Calculations on the reaction Si-H* + SiH3(NSi2H6) → Si-NSi2H6* + SiH4 (ligand's swap with surface hydrogen) on H/Si(100)-(2×1) with one H at each end of every dimer (1.18 nm² supercell) with HSE06-D3(BJ)//r²SCAN+rVV10 (remark: its k-points omit Γ, so the gap may be too wide; the saddle covers only part of the step) yield a calculated E_LUMO − E_HOMO of the thin slab in the TS configuration (surface states counted) of 1.96 eV.